Calculated properties

When ZrAsBr (space group P3m1, #156) is calculated with PET-OMAD-S+D3(BJ) (machine-learned potential), the bulk modulus B is 37 GPa.